{"compound": "MgZnCu2N", "space_group": "P4/mmm", "method": "LDA", "calculated Eg [eV]": 0.00}
{"compound": "LaLuAl2O6", "space_group": "P-3m1", "method": "r2SCAN+D3(BJ)", "calculated Eg [eV]": 3.99}
{"compound": "TiNbV2N4", "space_group": "P4/mmm", "method": "LAK", "calculated Eg [eV]": 0.00}
{"compound": "In3Ga2P4As", "space_group": "I-4m2", "system": "pressurized to 3 GPa", "method": "HSE06", "calculated Eg [eV]": 1.68}